compound & symmetry & system & functional & remark & result \\
\hline
YPt$_3$B$_2$ & P6/mmm & - & AM05 & - & electronic density of states near the Fermi level (within about 0.2 eV) 0.591 states/eV per atom \\
Mo$_2$AuC & R-3m & - & r²SCAN+SOC & - & electronic density of states near the Fermi level (within about 0.2 eV) 0.601 states/eV per atom; Fermi velocity averaged over the Fermi surface 4.148 10⁵ m/s \\
VIr$_5$ & P4/mmm & in the VPt$_5$ lattice & DFT-r2SCAN & - & electronic density of states near the Fermi level (within about 0.2 eV) 0.918 states/eV per atom \\
ordered Sb$_{1.5}$P$_{1.5}$AsAl & Imm2 & - & BLYP & - & electronic density of states near the Fermi level (within about 0.2 eV) 0.299 states/eV per atom \\
B2 PdCu & Pm-3m & -1% biaxial strain parallel to (111) & DFT-r2SCAN & - & electronic density of states near the Fermi level (within about 0.2 eV) 0.799 states/eV per atom; Fermi velocity averaged over the Fermi surface 3.513 10⁵ m/s; E(ε) − E(0) 2.802 meV per atom; average in-plane normal stress (+ tensile, − compressive) -3.467 GPa \\
SbTe$_3$ & P4/mmm & - & DFT-r2SCAN & doubtful & electronic density of states near the Fermi level (within about 0.2 eV) 0.525 states/eV per atom; Fermi velocity averaged over the Fermi surface 12.29 10⁵ m/s \\
HfIn & P2$_1$/m & - & DFT-r2SCAN & - & electronic density of states near the Fermi level (within about 0.2 eV) 0.741 states/eV per atom; Fermi velocity averaged over the Fermi surface 4.237 10⁵ m/s; unscreened plasma energy averaged over polarisation directions 4.596 eV; product of resistivity and electron mean free path, averaged over directions 11.84 10⁻¹⁶ Ω m² \\
CrB-type YSi & - & -4.5% uniaxial strain parallel to [010] & WC & - & electronic density of states near the Fermi level (within about 0.2 eV) 0.520 states/eV per atom; Fermi velocity averaged over the Fermi surface 4.402 10⁵ m/s; E(ε) − E(0) 30.71 meV per atom; uniaxial tensile stress (negative in compression) -10.52 GPa \\
CaIn2SiGe & C2/m & - & DFT-PBEsol & - & electronic density of states near the Fermi level (within about 0.2 eV) 0.150 states/eV per atom \\
In2SbTe & P4/mmm & - & rSCAN & - & electronic density of states near the Fermi level (within about 0.2 eV) 0.312 states/eV per atom; Fermi velocity averaged over the Fermi surface 10.28 10⁵ m/s \\
YLaSi$_2$ & Pmc2$_1$ & in the CaLaSi$_2$ lattice & SOGGA & - & electronic density of states near the Fermi level (within about 0.2 eV) 0.669 states/eV per atom \\
TiGaAl$_2$ & I4/mmm & - & SCAN & - & electronic density of states near the Fermi level (within about 0.2 eV) 0.377 states/eV per atom; Fermi velocity averaged over the Fermi surface 5.515 10⁵ m/s \\